{"compound": "Cd1 I6 Pb2", "space_group": "P-31m", "method": "TASK", "hole effective mass (harmonic mean over directions) [mₑ]": 0.875}
{"compound": "AgCrO3F", "space_group": "C2/m", "system": "sheet, 2 layers", "method": "r²SCAN+rVV10", "hole effective mass (harmonic mean over directions) [mₑ]": 2.233}
{"compound": "Au1 Ga1 Se2", "space_group": "P42/m", "method": "r2SCAN", "hole effective mass (harmonic mean over directions) [mₑ]": 0.755}
{"compound": "Cd1 Hf3 Mg2 N6", "space_group": "P31m", "method": "N12-SX", "hole effective mass (harmonic mean over directions) [mₑ]": 0.541}
{"compound": "Cu2 S3 Si1", "space_group": "Imm2", "method": "MS0", "remark": "doubtful", "hole effective mass (harmonic mean over directions) [mₑ]": 1.296}
{"compound": "Cd2 Se1 Te2 Zn1", "space_group": "I-4m2", "method": "TASK", "hole effective mass (harmonic mean over directions) [mₑ]": 0.296}
{"compound": "Bi1 Mo2 N6 Y1", "space_group": "C2/c", "method": "LDA", "hole effective mass (harmonic mean over directions) [mₑ]": 0.882}
{"compound": "ZrSe2Br2", "space_group": "P-1", "method": "SCAN+rVV10", "hole effective mass (harmonic mean over directions) [mₑ]": 1.683}